First-principles data

Task: estimate the PBEsol ΔSCF on r2SCAN+rVV10 geometries result for a Ge atom (bonded to 2 Cl, and to O of the surface) of intact adsorbed GeCl2 on hydroxylated α-Al2O3(0001), with 15.3 bridging OH per nm² (coverage 0.73 per nm²) (remark: not checked against measurements; a 3p hole stands in for the 3d one).
Answer: Ge 3d5/2 chemical shift referenced to the germanium atom bonded to 2 Cl in the free GeCl₂ molecule -3.17 eV

Q: What does RPBE//rev-vdW-DF2 give for Al(CH₃)₂(ads) on Al-terminated CuAl₂(001), θ phase (remark: the same calculation in rev-vdW-DF2 missed its lab check)?
A: The formation energy E_f with respect to solid aluminum and gaseous CH₄ and H₂ is 1.39 eV.

Q: What does ωB97M-V//ωB97X-D3(BJ) give for the exchange reaction Rh(CH₂CHCH₂)₃(g) + SiCl₄(g) → Rh(CH₂CHCH₂)₂Cl(g) + SiCl₃CH₂CHCH₂(g) (remark: not checked against measurements; part of the path wasn't followed, so the barrier may be higher)?
A: The activation enthalpy ΔH‡ at 298 K for the singlet pathway from isolated reactants is 105.7 kJ mol⁻¹.

Q: What does r2SCAN+rVV10//rev-vdW-DF2 give for the reaction H2* + Cl* → HCl* + H* on Si-terminated TiSi(210) (axes b < c < a) (remark: not checked against measurements)?
A: The ΔEr (each adsorbed species calculated separately) is 1.12 eV.

Q: What does rev-vdW-DF2 give for the sublimation Mo2(iPr-amd)2(OAc)2(s) → Mo2(iPr-amd)2(OAc)2(g) (molecular crystal, SG P1̄, 1 f.u./primitive cell) (remark: this method missed its lab check on differences between like compounds; this functional's sublimation energies depend on the pseudopotentials)?
A: The sublimation energy excluding zero-point and thermal contributions is 171.5 kJ mol⁻¹, the sublimation enthalpy at 298 K from the static energy with a −2RT correction is 166.6 kJ mol⁻¹, the intermolecular cohesive energy (molecules fixed in their crystal conformation) is 180.6 kJ mol⁻¹ and the intramolecular energy change on going from the crystal conformation to the relaxed gas-phase conformation is -9.1 kJ mol⁻¹.

Task: estimate the HSE06-D3(BJ)//r2SCAN+rVV10 result for the ligand transfer F* + SiCl2(CH3)2 → Cl* + SiFCl(CH3)2, which hands Cl to a top Zn atom (originally bonded to 4 F and 1 O) on fluorinated wz-ZnO(101̄0), 11.9 F nm⁻² (A = 1.34 nm² per surface cell) (remark: r2SCAN+rVV10 missed its lab check on barriers; a higher saddle may lie on the way; the surface is metastable, as it has a lower form).
Answer: energy barrier from the adsorbed state 0.63 eV, TS energy relative to separated reactants -0.03 eV, backward barrier from the adsorbed product state 1.45 eV and overall activation barrier including product desorption (maximum energy increase from any state to a subsequent one) 0.63 eV

Q: What does HSE06 + a hydrogenic model with r2SCAN's band mass give for a zinc substitutional on aluminum in luzonite Ga₃AlAs₄ (space group P4̄3m, #215) (atomically ordered alloy) (remark: not checked against measurements)?
A: The (0/−) thermodynamic transition level above the valence band edge is 0.04 eV and the (0/−) thermodynamic transition level below the conduction band edge is 1.63 eV.

Task: estimate the DFT-PBEsol result for atomic Si adsorbed on the Hf/Si-terminated (001) facet of HfSi (structure type FeB) (unreconstructed surface, lowest-energy termination) (remark: the same calculation in r2SCAN missed its lab check on pure metals' adatoms; a lower path may exist; this ideal face wouldn't be stable in equilibrium).
Answer: migration barrier perpendicular to [010] 1.95 eV